Calculated properties

DFT-r2SCAN gives a Ga dangling bond (backed by two As and one O) with Mg in place of the Ga near the interface of Al2O3 on cation-terminated In0.5Ga0.5As(001) (0.4 Å deep in In0.5Ga0.5As, from interface 1 at its cation-terminated top (001) face bordering Al2O3) (remark: one site in one model; not checked against measurements) a passivation reaction energy (negative if exothermic) exchanging atoms with hcp Mg and α-Ga (Fermi level at mid-gap of In0.5Ga0.5As) of -1.49 eV.